{"formula": "AlB2N3", "sg": "P63mc", "case": "-0.5% biaxial strain in the (0001) plane", "xc": "LDA", "strain perpendicular to the (0001) plane [%]": 0.124}
{"formula": "Cd2HgS2Se", "sg": "P3m1", "case": "-0.8% biaxial strain in the (0001) plane", "xc": "PBE", "strain perpendicular to the (0001) plane [%]": 0.675}
{"formula": "Mo2SeTe3", "sg": "P-6m2", "case": "+1% biaxial strain in the (0001) plane", "xc": "rev-vdW-DF2", "strain perpendicular to the (0001) plane [%]": -0.489}
{"formula": "VMoN2", "sg": "P-3m1, No. 164", "case": "(0001)-plane biaxial strain: +2.4%", "xc": "PBEsol", "strain perpendicular to the (0001) plane [%]": -1.095}
{"formula": "SnSi2C3", "sg": "P3m1, No. 156", "case": "(0001)-plane biaxial strain: -2%", "xc": "PBE", "strain perpendicular to the (0001) plane [%]": 0.452}
{"formula": "Ba3Si6N4O9", "sg": "P3, No. 143", "case": "(0001)-plane biaxial strain: +3%", "xc": "PBEsol", "strain perpendicular to the (0001) plane [%]": -2.238}
{"formula": "HfMoFe2Sb2", "sg": "R3m, No. 160", "case": "(0001)-plane biaxial strain: +0.5%", "xc": "PBEsol", "strain perpendicular to the (0001) plane [%]": -0.460}
{"formula": "HfMoN2", "sg": "P3m1, No. 156", "case": "(0001)-plane biaxial strain: -0.8%", "xc": "PBEsol", "strain perpendicular to the (0001) plane [%]": 0.431}